## trigonal In₄GaAlP₆ in P3m1
PBE0 results
theoretical smallest direct gap: 2.034 eV

## orthorhombic Mn₂OSeI₂ in Pmm2
LDA results
formation energy: -0.77 eV/atom